Computed values

YHfP2, (11-20) film, about 8 Å thick (on the ordered crystal's own axes), with Dy for the outermost Y
functional: DFT-PBEsol
vacuum work function: 3.79 eV

rhombohedral Sb, substitutional Ni atom, site fraction 1/32
functional: DFT (r2SCAN)
unit cell dimension a: 4.274 Å
unit-cell edge length c: 11.58 Å
mean dopant–neighbour distance over the 6 closest atoms: 2.779 Å
volumetric strain based on volume per atom: -3.293 %